Computed values

An O atom (bonded to 1 In and 2 Ga at 1.87 to 2.20 Å) in amorphous InGaZnO4 of low density (5.24 g/cm³) (defect-free, quenched sample 7) was studied in r2SCAN (remark: such values missed their lab check; a learned potential made the glass), where its C_Q(¹⁷O) equals 3.16 MHz and its EFG tensor asymmetry equals 0.77.